AgMo3 [P2/m, no. 10] / PET-OMAD-S (machine-learned potential) / softest optical mode frequency at q = 0 (negative if unstable): 57.55 cm^-1
LiInO2 [P4/mmm], at 10 GPa / rev-vdW-DF2 / softest optical mode frequency at q = 0 (negative if unstable): -394.1 cm^-1
CaSr2O3 [P-3m1, no. 164], +1.2% equibiaxial strain in (0001) / SevenNet-0 (machine-learned potential) / softest optical mode frequency at q = 0 (negative if unstable): 90.33 cm^-1
TaScO4 [Cmmm, no. 65] / SevenNet-l3i5 (machine-learned potential) / softest optical mode frequency at q = 0 (negative if unstable): 15.71 cm^-1
HgCdSTe [P3m1, no. 156], -0.5% equibiaxial strain in (0001) / PBEsol / softest optical mode frequency at q = 0 (negative if unstable): 20.70 cm^-1
PbGeSSe [R3m, no. 160] / PBEsol / softest optical mode frequency at q = 0 (negative if unstable): 38.21 cm^-1
rocksalt SiC, +3% equibiaxial strain in (001) / PET-OMat-S (machine-learned potential) / softest optical mode frequency at q = 0 (negative if unstable): 188.0 cm^-1
PtS2 [P-3m1, no. 164], -1% equibiaxial strain in (0001) / GFN1-xTB (tight binding) / softest optical mode frequency at q = 0 (negative if unstable): -291.7 cm^-1
AlGaN2 [P3m1, no. 156], -1.5% uniaxial deformation along [0001] / PBE / softest optical mode frequency at q = 0 (negative if unstable): 183.3 cm^-1
HgCdS2 [P3m1, no. 156] / PET-OMat-S (machine-learned potential) / softest optical mode frequency at q = 0 (negative if unstable): 32.80 cm^-1
Ag2S [Fm-3m, no. 225] / rSCAN (remark: doubtful) / softest optical mode frequency at q = 0 (negative if unstable): 39.97 cm^-1
PbSiAs2 [R3m, no. 160] / PBE+D3(BJ) / softest optical mode frequency at q = 0 (negative if unstable): 29.47 cm^-1
SnGe3 [P-3m1, no. 164], +1.6% equibiaxial strain in (0001) / GFN1-xTB (tight binding) / softest optical mode frequency at q = 0 (negative if unstable): 31.15 cm^-1
In6P5As [C222, no. 21], -1.6% equibiaxial strain in (001) / GFN1-xTB (tight binding) / softest optical mode frequency at q = 0 (negative if unstable): 41.37 cm^-1
PtCo3Rh [R3m, no. 160] / MACE-MPA-0 (machine-learned potential) / softest optical mode frequency at q = 0 (negative if unstable): 55.97 cm^-1
NaAuRe2O8 [I-4] / PBEsol / softest optical mode frequency at q = 0 (negative if unstable): 41.91 cm^-1
LiAgClBr [P3m1, no. 156], +2% equibiaxial strain in (10-10) / PET-OMAD-S (machine-learned potential) / softest optical mode frequency at q = 0 (negative if unstable): 36.76 cm^-1
HgF2 [P42/mnm, no. 136] / PET-OMat-S+D3(BJ) (machine-learned potential) / softest optical mode frequency at q = 0 (negative if unstable): 31.82 cm^-1
CuMo [P4/mmm, no. 123] / r2SCAN / softest optical mode frequency at q = 0 (negative if unstable): 163.5 cm^-1
Cd4S2SeTe [P3m1] / r2SCAN / softest optical mode frequency at q = 0 (negative if unstable): 24.60 cm^-1
FeSiAs [F-43m, no. 216] / LDA / softest optical mode frequency at q = 0 (negative if unstable): 233.2 cm^-1
NbTaC2 [P4/mmm, no. 123] / PBEsol / softest optical mode frequency at q = 0 (negative if unstable): 182.6 cm^-1
PtPdCo2 [Pmmm] / PET-OMat-S (machine-learned potential) / softest optical mode frequency at q = 0 (negative if unstable): 91.17 cm^-1
MgZnO2 [P4/mmm], +1% uniaxial strain along [100] / rigid-ion Morse (force field) / softest optical mode frequency at q = 0 (negative if unstable): 196.9 cm^-1
Li3PS4 [I-42m, no. 121] / r2SCAN / softest optical mode frequency at q = 0 (negative if unstable): 104.1 cm^-1
ZrAl2SrO6 [P4/mmm, no. 123] / SCAN / softest optical mode frequency at q = 0 (negative if unstable): -247.2 cm^-1
GeSi7 [Amm2, no. 38], in the unit cell of SnSi7 / PET-OMat-S (machine-learned potential) / softest optical mode frequency at q = 0 (negative if unstable): 97.42 cm^-1
L10 PtZn [P4/mmm], -1% biaxial strain in the (001) plane / PET-OMat-S (machine-learned potential) / softest optical mode frequency at q = 0 (negative if unstable): 148.4 cm^-1
AlIn2ScO6 [R3, no. 146] / SevenNet-l3i5 (machine-learned potential) / softest optical mode frequency at q = 0 (negative if unstable): 152.8 cm^-1
La2K2Sb2O [Imm2, no. 44] / MACE-MPA-0 (machine-learned potential) / softest optical mode frequency at q = 0 (negative if unstable): 29.51 cm^-1
Zn4MgO5 [R-3m, no. 166] / SevenNet-l3i5 (machine-learned potential) / softest optical mode frequency at q = 0 (negative if unstable): 72.21 cm^-1
AlGaCu2O4 [P2/m, no. 10] / PBEsol / softest optical mode frequency at q = 0 (negative if unstable): 82.95 cm^-1 / average ε_∞: 5.774 / static refractive index n(0) averaged over directions: 2.403